Formula, Symmetry, System, Method, Remark, net magnetic moment μ [Bohr magnetons per atom]
Co2Fe3IrRh2, Fmmm, -, DFT-PBEsol, -, 1.3
Fe2IrPt3Rh3, Cm, +1% biaxial strain in the (010) plane, hybrid DFT (HSE06), not the ground state, 1.2
Fe3Ta2Zr, P4/mmm, spins alternating (100) planes, r2SCAN+SOC, -, 0.0
Al2Co3Mn, P-3m1, +3% uniaxial strain along [0001], PBEsol+SOC, -, 0.7